First-principles data

Q: What does GFN1-xTB (tight binding) give for monoclinic In2GaAlN4 (Cm, no. 8)?
A: The mixing energy relative to Ga3AlN4 and In3AlN4 in the Cm structure is -34.45 meV per atom.